Computed values

Crystal  Space group  System  Method  Remark  Result
Ag₂Cl₃Li  No. 65  -  DFT-PBEsol  doubtful: it relaxed to a cell whose proportions differ from the given one's by over 8%  bulk modulus 50 GPa
PtS₂Se₂W  No. 8  -  optB88-vdW  -  density of states within about 0.2 eV of the Fermi level 0.504 states/eV per atom
Cd5SSeTe3  R3m  R3m order with 29% unlike pairs  DFT-r2SCAN  -  energy relative to the R3m order with 14% unlike pairs 1.272 meV/atom
Ag₄AlAu₄  No. 8  -1% biaxial strain in the (001) plane  EAM (force field)  -  energy relative to the unstrained cell 1.002 meV/atom; mean in-plane stress, positive in tension -0.979 GPa